Simulation summary

| formula | case | functional | remark | result |
|---|---|---|---|---|
| aqueous oxidation of the Ge-Ge bond of Ge(OGeH3)2(GeH3)-GeH3 (a cluster model of germanium under its native oxide) by HO2⁻ | 3 further explicit waters, etchant at 1 mol/L, multistep oxidation | PBE0-D3(BJ)/SMD//B3LYP-D4 | this method missed its lab check; the vibrations don't confirm a saddle | ΔG of TS1 for Ge-O bond formation at 25 °C with respect to the separate reactants 36.6 kJ mol⁻¹ |
| association complex formed by TiH<sub>2</sub>I<sub>2</sub> and BH<sub>3</sub> in the gas phase before they exchange ligands to yield TiH<sub>3</sub>I and BH<sub>2</sub>I | singlet | ωB97M-V//ωB97X-D3(BJ) | not checked against measurements | enthalpy minus the summed enthalpies of the isolated reactants, all at 298 K -219.3 kJ mol⁻¹ |